First-principles data

With rMS-RPBEl, we obtain for W4AuGeC2 (#187) a volume of 13.6 Å³/atom.

With PBEsol+DMFT, we obtain for MoCu3Te4 (P-43m) a largest lasting moment of a d shell in the paramagnet of 0.598 μB, a largest instantaneous moment of a d shell of 1.883 μB and a mass enhancement of the quasiparticles of 1.268.

Calculations on C6H16O14 (#2) (at 2 GPa) with M06 yield a calculated smallest direct gap of 7.983 eV.

With PBEsol, we obtain for BaCa2Al2Ga2 (#166) a formation energy of -0.33 eV/atom.

With MACE-MPA-0 (machine-learned potential), we obtain for Hf5Fe4Ge (#123) (remark: doubtful: the cell is unstable against strain in DFT) an elastic constant C44 of 13.08 GPa, a Poisson's ratio (Hill average) of 0.393, a longitudinal speed of sound in a polycrystal of 3.602 km/s, a transverse speed of sound in a polycrystal of 1.514 km/s and an elastic Debye temperature of 201.8 K.

Calculations on AgCdCO3H (P-6m2) with PBEsol yield a lowest optical phonon at the zone centre (negative if imaginary) of -172.5 cm⁻¹.

Calculations on NbPt8 (#139) with r²SCAN yield a lattice constant a of 8.411 Å, a lattice constant c of 3.934 Å, a density of 19.73 g/cm³ and a mean distance to the nearest neighbour of 2.753 Å.

With rVV10, we obtain for GeCl3F3Si (C2/m) a calculated band gap of 4.28 eV.

Calculations on Pt2NiAl3 (#122) with LDA (remark: doubtful: it includes the strain energy of another functional's geometry) yield a formation energy of -0.62 eV/atom.

Calculations on HfSTe (#216) with vdW-DF-cx yield a volume of 26.8 Å³/atom.

Calculations on Zr6RuRh (#139) (-3.6% biaxial strain in the (001) plane) with PET-MAD-S 1.6 (machine-learned potential) yield a volume of 20.1 Å³/atom.

Calculations on NbW7 (P4/mmm) (at 8 GPa) with HSE06 yield a volume of 15.6 Å³/atom.

With SevenNet-l3i5 (machine-learned potential), we obtain for MgFeSn2O6 (#146) a bulk modulus of 133 GPa.

With HSE06, we obtain for Sc3Al (Pm-3m) (on the lattice of Sc3Sn) a calculated band gap of 0.00 eV.

With PBEsol, we obtain for Nb3Cr5C4 (#99) (no spin) a volume of 10.9 Å³/atom.

Calculations on Nb2ZrGeO8 (#121) with r²SCAN yield a formation energy of -2.74 eV/atom.

With PBEsol+DMFT, we obtain for PdInF6 (#2) (-2.4% uniaxial strain along [100]) a largest lasting moment of a d shell in the paramagnet of 0.894 μB and a largest instantaneous moment of a d shell of 1.153 μB.

With r2SCAN+D4, we obtain for C10H10F6IN2P (C2/m) (-0.5% biaxial strain in the (100) plane) a calculated band gap of 3.83 eV.

With r2SCAN+D3(BJ), we obtain for monoclinic tetrathiafulvalene (C6H4S4) (remark: doubtful) an electron effective mass of 1.30 m_e.

Calculations on In4GaAsSb4 (Imm2) with LDA yield a calculated band gap of 0.00 eV.

With r²SCAN, we obtain for Nb5Mo4 (#164) a bulk modulus of 217 GPa.

With LDA, we obtain for Cu2InSn (#26) (remark: doubtful: it includes the strain energy of another functional's geometry) an energy relative to the Pmmn structure of 2.60 meV/atom.

Calculations on HfTiO4 (#115) with PBEsol (remark: doubtful) yield an electron effective mass of 1.02 m_e.

With optPBE-vdW, we obtain for CaAg2Se4 (#88) a density of states within about 0.4 eV of the Fermi level of 0.372 states/eV per atom.

With LDA, we obtain for YSbSe3 (Cc) (remark: doubtful: the gap is so narrow that the bands may be inverted) an electron effective mass of 0.36 m_e.

With PBEsol+DMFT, we obtain for CrTi2HfC2N2 (#8) (Cm order with 54% unlike pairs) a calculated band gap of 0.00 eV.

With vdW-DF2, we obtain for Mg2In2O5 (#194) a calculated smallest direct gap of 1.772 eV.

With HSE06, we obtain for SrPbSn2O6 (I-42m) a lattice constant a of 5.690 Å, a lattice constant c of 8.239 Å, a density of 7.821 g/cm³ and a mean distance to the nearest neighbour of 2.166 Å.

Calculations on CrRu4 (#87) with RPA@PBEsol (remark: doubtful: it includes the strain energy of another functional's geometry) yield a formation energy of 0.11 eV/atom.

Calculations on Si7GeSn6 (#44) with MACE-MPA-0 (machine-learned potential) yield an elastic Debye temperature of 262.5 K.

Calculations on BaSrPb2Se4 (P2/m) with PBEsol yield a volume of 30.6 Å³/atom.

Calculations on Ag4AlGa3Se8 (#5) with SevenNet-l3i5 (machine-learned potential) yield a bulk modulus of 50 GPa.